Simulation summary

Ag3In4 (Amm2) / MS2 / electronic density of states near the Fermi level (within about 0.2 eV) 0.353 states/eV per atom
LiPdAl2 (Fm-3m), under 5 GPa pressure / rev-vdW-DF2 / electronic density of states near the Fermi level (within about 0.2 eV) 0.221 states/eV per atom / average electron speed at the Fermi level 10.76 10⁵ m/s / Hill-averaged shear modulus GH 63.78 GPa / VRH Young's modulus 164.4 GPa / elastic stiffness constant C11 167.3 GPa / elastic stiffness constant C12 110.7 GPa
S (sulphur) (Pbam) / PBE+D3(BJ) / electronic density of states near the Fermi level (within about 0.2 eV) 0.490 states/eV per atom / average electron speed at the Fermi level 7.403 10⁵ m/s
Sn3Ge2 (P4/mbm), under uniaxial strain of +0.5% in the [110] direction / AM05 / electronic density of states near the Fermi level (within about 0.2 eV) 0.469 states/eV per atom